compound & space group & functional & remark & elastic constant C$_{33}$ [GPa] & elastic constant C$_{44}$ [GPa] & maximum spin magnetic moment on a single atom [μ_B] & MAE (positive for easy axis) [meV per atom] & magnetocrystalline anisotropy energy density (positive for an easy axis) [MJ/m³] & orbital magnetic moment μ$_L$ of the most magnetic species [μ_B] \\
\hline
tetragonal MnRb$_2$I$_4$ & I4/mmm, #139 & PBEsol & not the ground state & 27.56 & 2.70 & 4.339 & -0.034 & -0.132 & 0.022 \\